diamond cubic Si (Fd-3m) was studied in GFN1-xTB (tight binding), where its energy relative to the I-43m structure equals -121.9 meV/atom.